Computed values

YZr2Rh3 (space group P4/mmm)
functional: PBEsol+DMFT
largest lasting moment of a d shell in the paramagnet: 0.086 μB
largest instantaneous moment of a d shell: 1.229 μB
mass enhancement of the quasiparticles: 1.061

NiSnO3 (space group R3c)
functional: PBEsol+DMFT
remark: not the ground state
largest lasting moment of a d shell in the paramagnet: 1.883 μB
largest instantaneous moment of a d shell: 1.915 μB

Ru4Al3In9 (space group P1)
functional: PBEsol+DMFT
largest lasting moment of a d shell in the paramagnet: 0.048 μB
largest instantaneous moment of a d shell: 1.427 μB
mass enhancement of the quasiparticles: 1.061

Mo3N (space group P-6m2)
functional: PBEsol+DMFT
largest lasting moment of a d shell in the paramagnet: 0.220 μB
largest instantaneous moment of a d shell: 1.803 μB
mass enhancement of the quasiparticles: 1.167

Ti2WMoS2Se6 (space group Pmm2), (010) plane strained biaxially by +2%, remaining dimensions unchanged
functional: PBEsol+DMFT
largest lasting moment of a d shell in the paramagnet: 0.286 μB
largest instantaneous moment of a d shell: 1.779 μB
mass enhancement of the quasiparticles: 1.103

Ru2Pt (space group Immm)
functional: PBEsol+DMFT
largest lasting moment of a d shell in the paramagnet: 0.107 μB
largest instantaneous moment of a d shell: 1.599 μB
mass enhancement of the quasiparticles: 1.178

Cs2KMoCl6 (space group Fm-3m)
functional: PBEsol+DMFT
largest lasting moment of a d shell in the paramagnet: 2.818 μB
largest instantaneous moment of a d shell: 3.002 μB

RhIr4Al5 (space group P4/mmm)
functional: PBEsol+DMFT
largest lasting moment of a d shell in the paramagnet: 0.064 μB
largest instantaneous moment of a d shell: 1.109 μB
mass enhancement of the quasiparticles: 1.036